According to r2SCAN, diffusion of the pair of substitutional W and a vacancy on Si sites along the (113) twin boundary in C54 TiSi2 (with a the shortest axis and c the longest) (remark: not checked against measurements) has a point-defect segregation energy from bulk TiSi₂ (negative if exothermic) of -3.29 eV.